Calculated properties

When Cl substituting for O in cubic Ba$_2$UNiO$_6$ (space group Fm-3m, no. 225) (1 in 18) is calculated with DFT (r2SCAN), the total magnetization of the cell is 6.998 Bohr magnetons and the max. atomic spin moment m$_s$ is 1.619 Bohr magnetons.
When α-BiFeO$_3$ is calculated with PBE0, the calculated max. energy gap near E$_F$ is 4.246 eV, the calculated gap between the highest occupied and lowest unoccupied levels is 4.246 eV and the max. atomic spin moment m$_s$ is 4.066 Bohr magnetons. In experiments on it, the ordered moment is 3.7 μB (perovskite, for Fe, neutron diffraction).
When Sb substituting for Te in monoclinic ordered WSe$_{1.5}$Te$_{0.5}$ (space group P2/m, no. 10) (1 in 4) is calculated with r²SCAN+D3(BJ), the lattice constant a is 5.800 Å, the b-axis length is 3.348 Å, the unit-cell edge length c is 13.42 Å, the ⟨d⟩ from the doped site to its 3 NNs is 2.756 Å and the relative change in mean atomic volume is -0.312 %.
We ran TM on a (100) slab of tetragonal ZrAg$_2$ (space group I4/mmm, no. 139) (3.5 Å film) and found that its electronic density of states near the Fermi level (within about 0.2 eV) is 0.717 states/eV per atom.
When a neutral Br vacancy in CsO4Br (space group I41/amd) (24-atom cell, from the pure elements) is calculated with TM, the formation energy is 0.6 eV.
We ran DFT (LDA) on Pd3As (space group P1) and found that its electronic density of states near the Fermi level (within about 0.4 eV) is 0.443 states/eV per atom.
When Hg2Zn5S6Se (space group Cm) is calculated with SevenNet-l3i5+D3(BJ) (machine-learned potential), the ΔE$_f$ is -0.6 eV atom⁻¹.
When a (110) slab of tetragonal TiTa$_2$ (space group I4/mmm, no. 139) (7.0 Å film) is calculated with EAM (force field), the surface energy σ is 1.8 J/m2.
We ran HISS on a neutral interstitial N atom in trigonal La$_6$RhSb$_2$ (space group P31m, no. 157) (27-atom cell) and found that its electronic density of states near the Fermi level (within about 0.4 eV) is 0.807 states/eV per atom.
When neutral Si on the vanadium site in hexagonal V$_2$CSi (space group P6$_3$/mmc, no. 194) (32-atom cell) is calculated with optB86b-vdW, the electronic density of states near the Fermi level (within about 0.4 eV) is 0.618 states/eV per atom.
When a (100) film of CaAl2Te4 (about 12 Å thick (on the ordered crystal's own axes), with Se for the outermost Te) is calculated with HSE12, the electron affinity is 3.4 eV.
When a (11-20) slab of hexagonal Co$_3$Zn (space group P-6m2, no. 187) (7.5 Å film) is calculated with r²SCAN+rVV10 (remark: doubtful: it includes the strain energy of another functional's geometry), the surface energy σ is 2.3 J/m2.
When Cu substituting for Mg in MgLa2O4 (space group Cmce) (1 in 4) is calculated with hybrid DFT (HSE06), the calculated max. energy gap near E$_F$ is 4.100 eV, the calculated gap between the highest occupied and lowest unoccupied levels is 4.100 eV, the total magnetization of the cell is 1 Bohr magnetons and the max. atomic spin moment m$_s$ is 0.737 Bohr magnetons.
We ran DFT-PBEsol on a (10-10) slab of hexagonal Y$_2$IrGa$_3$ (space group P6$_3$/mmc, no. 194) (14.1 Å film) and found that its surface energy σ is 1.3 J/m2.
When a (100) slab of tetragonal CrPd$_8$ (space group I4/mmm, no. 139) (8.2 Å film) is calculated with DFT (r2SCAN) (remark: not the ground state), the vacuum work function is 4.7 eV.
We ran DFT-PBEsol on P substituting for S in orthorhombic Lu$_2$S$_2$Te (space group Immm, no. 71) (1 in 10) (remark: doubtful: the moment doesn't fit the electron count, so bands are partly filled on this k-mesh) and found that its calculated max. energy gap near E$_F$ is 1.122 eV and its calculated gap between the highest occupied and lowest unoccupied levels is 0.000 eV.
When neutral interstitial Sr in tetragonal Sr$_4$YSe$_5$ (space group I4/m, no. 87) (30-atom cell, from the pure elements) is calculated with PET-OMat-S (machine-learned potential), the formation energy is 4.7 eV.
We ran DFT-PBEsol on a (010) slab of orthorhombic V$_3$C$_2$ (space group Cmcm, no. 63) (18.6 Å film) and found that its vacuum work function is 4.7 eV.
When a (100) slab of orthorhombic NiSeO$_3$ (space group Pnma, no. 62) (8.8 Å film) is calculated with DFT (r2SCAN) (remark: not the ground state), the surface energy σ is 0.7 J/m2.
We ran PET-MAD-S 1.6 (machine-learned potential) on monoclinic ordered Mo$_2$As$_{2.5}$P$_{0.5}$ (space group Cm, no. 8) and found that its average volume per atom is 17 Å³ per atom.
We ran DFT (LDA) on Zn substituting for B (site 4 of 4) in monoclinic B$_3$Si (space group C2/m, no. 12) (1 in 48) (remark: doubtful: it includes the strain energy of another functional's geometry) and found that its substitutional energy is 3.6 eV.
When the (101) surface of Mn2NiAl3 (space group P4/mmm) (8.0 Å film) is calculated with HISS, the vacuum work function is 4.1 eV.
When a (11-20) slab of rhombohedral Ti$_3$TaC$_2$N$_2$ (space group R-3m, no. 166) (7.6 Å film) is calculated with SCAN+rVV10, the vacuum work function is 3.6 eV.
When C substituting for O (site 3 of 4) in monoclinic LaTaO4 (space group P21/c) (6.25% C) is calculated with RS-DDH, the calculated max. energy gap near E$_F$ is 2.728 eV, the calculated gap between the highest occupied and lowest unoccupied levels is 2.728 eV, the total magnetization of the cell is 2 Bohr magnetons and the max. atomic spin moment m$_s$ is 0.713 Bohr magnetons.
When the (11-20) surface of TlPtAsO6 (space group P312) (7.6 Å film) is calculated with DFT (LDA), the ionisation energy is 6.9 eV.
We ran PET-OMat-S (machine-learned potential) on monoclinic Sc$_2$TaC$_2$ (space group C2/c, no. 15) and found that its average volume per atom is 15 Å³ per atom.
When tetragonal IrNi$_2$ (space group I4/mmm, no. 139) is calculated with DFT-PBEsol, the lattice constant a is 2.608 Å and the unit-cell edge length c is 10.33 Å.
When a neutral interstitial Cu atom in trigonal Sr$_2$MgS$_3$ (space group P-3m1, no. 164) (24-atom cell, from the pure elements) is calculated with DFT-PBEsol, the formation energy is 2.7 eV.
When a 2D slab of rhombohedral Cu$_2$TeBr$_6$ (space group R-3, no. 148) (2 layers) is calculated with r²SCAN+D3(BJ) (remark: doubtful), the hole effective mass (harmonic mean over directions) is 1.115 m₀.
When a neutral Cr-site vacancy in monoclinic CrTe$_2$I (space group C2/m, no. 12) (24-atom cell) is calculated with r²SCAN+D3(BJ) (remark: doubtful), the total magnetization of the cell is 12 Bohr magnetons and the max. atomic spin moment m$_s$ is 3.282 Bohr magnetons.
When hexagonal Ti$_2$ZnAl$_3$ (space group P6$_3$/mmc, no. 194) is calculated with PET-OMAD-S (machine-learned potential), the average volume per atom is 15 Å³ per atom.
When orthorhombic Ta$_2$RuCoNi$_4$ (space group Cmmm, no. 65) is calculated with rev-vdW-DF2 (remark: doubtful: it includes the strain energy of another functional's geometry), the E$_{mix}$ (ref. Ta$_2$RuCo$_5$ and Ta$_2$RuNi$_5$, both Cmmm) is -12.83 meV/atom.